Calculated properties

KCuPO₄ (Cmce, orthorhombic)
functional: HSE
size of the largest magnetic moment inside any copper atomic sphere: 0.74 μ_B

Ba3Mn2O6 (I4/mmm)
functional: HSE
size of the largest magnetic moment inside any manganese atomic sphere: 3.27 μ_B
size of the largest magnetic moment inside any oxygen atomic sphere: 0.16 μ_B